Computed values

* PH3 adsorbed on the Co (0001) facet: rev-vdW-DF2 (remark: some starts fell apart, so it may be short-lived) nearest surface Co distance from adsorbate P 2.16 angstrom, P-H bond length of the adsorbed species 1.43 angstrom
* PCl3 adsorbate on a clean CoSi2(111) substrate ending in a Si/Co/Si trilayer, coverage 0.91 per nm², intact: r²SCAN+rVV10 (remark: at best metastable, as a reacted form is lower in r2SCAN+rVV10) minimum P-Co distance between adsorbate P and surface Co 2.09 angstrom, largest Δd(P-Cl) on adsorption 0.001 angstrom